DFT results

Compound, Case, Theory, Remark, Oxygen-17 quadrupolar coupling C_Q [MHz], Electric field gradient asymmetry parameter
a-InGaZnO4, "O atom (neighbours Ga at 1.85 Å (which has 4 O), Zn at 2.01 Å (4 O), Ga at 2.09 Å (5 O), Zn at 2.21 Å (5 O); 3.75 Å from the defect) at an O vacancy (charge 0; the missing O was bonded to 2 In and 1 Zn; nearest metals In at 1.8 Å, In at 1.8 Å, Zn at 2.9 Å, Zn at 3.4 Å and Ga at 3.6 Å)", HSE06 on r²SCAN geometries, such values missed their lab check; a learned potential made the glass, -4.51, 0.61